DFT results

monoclinic EuB2S4 in P2_1/c; HSE; calculated band gap: 2.92 eV
monoclinic CaY2Te4 in P2/m; r²SCAN; formation energy per atom: -1.75 eV atom⁻¹
tetragonal Rh4Zn3Sb in I4/mmm; r²SCAN; r2SCAN resistivity of a square wire of width 8 nm at 300 K: 32.3 uOhm cm
orthorhombic NiGaAlO4 in Imma; r²SCAN; net magnetization: 0.00 μB per atom
Cu2ZnSnTe2Se2 in C2; r2SCAN+rVV10; phonon mean free path at which the normalized cumulative κL reaches 0.5 (BTE with r2SCAN, T = 300 K): 129.1 nm; 4ph share of heat-carrying phonon scattering at T = 300 K in vdW-corrected r2SCAN: 14.6 %
monoclinic Sc8RuAg2 in C2/m, (100) surface; r²SCAN; E_vac − EF: 3.52 eV
monoclinic Pb3(BO3)2 in C2/m; r²SCAN; calculated Kane energy at the minimum direct band gap: 1.83 eV
hexagonal zinc selenide (ZnSe) in P6_3mc, (11-21) surface; r²SCAN; surface energy σ: 0.49 J/m2; vs experiment: ZnSe (F-43m): surface energy 0.6 J/m² ((110) face, fracture energy, fracture experiments)
Li5MgIn2 in R-3m, (01-18) surface; r²SCAN; surface energy σ: 0.69 J/m2
orthorhombic InSbS3 in Cmc2_1; HSE06+D3; calculated smallest direct band-gap energy Eg,dir: 1.77 eV; mass density: 4.90 g cm⁻³; formation energy ΔEcp relative to the most competing phases: 71 meV per atom
trigonal YZr3Al8 in P3m1, spin-orbit: if heavy; r²SCAN; logarithmic average phonon frequency ω_log in r2SCAN, including any spin-orbit correction: 23.2 meV; twice the first moment of the Eliashberg function α²F(ω): 116 meV²
hexagonal Nb4H3Se2S6 in P6_3/mmc, start: r²SCAN; G0W0@r2SCAN; G_0W_0(r²SCAN) QP spectral weight Z at the Fermi energy: 0.682; quasiparticle band narrowing at the Fermi energy (G₀W₀ on top of r²SCAN): -20 %; r2SCAN+G0W0 occupied QP bandwidth: 5.78 eV